Formula, Functional, Remark, Interfacial work of separation [J/m2]
Fm-3m Ni(111) on R-3c InF3(0001), r²SCAN+rVV10, this method failed a lab check: work of separation, 0.924